When a single Cu adatom on Au(111) under 3% of biaxial compression is calculated with r2SCAN+rVV10, the closest Au separation at the energetically most favourable adsorption site is 2.50 angstrom, the perpendicular height over the clean surface's highest atom, in the most favorable site is 1.85 angstrom, the q_Bader at the most stable adsorption site is 0.34 e, the adatom local spin magnetic moment, magnitude, by Hirshfeld analysis at the energetically most favourable site is 0.00 μ_B and the relative energy of the hcp site with respect to the fcc site is 0.012 eV.